According to r²SCAN+rVV10, an O atom (bonded to 2 H, and to Zn of the surface; donating 2 H bonds to O) of intact adsorbed H2O on hydroxylated wurtzite ZnO(0001), with 5.6 bridging OH per nm² (coverage 0.92 per nm²) (remark: the slab has an unscreened polarization field; a bond of the surface opens) has a shortest bond length O-H of 1.00 Å, a longest bond length O-H of 1.02 Å, a bond length O-Zn (to the surface) of 2.02 Å, a shortest hydrogen-bond length from H to its acceptor (donated to O) of 1.60 Å and a height above the adsorbate-free surface's top heavy atom of 0.7 Å.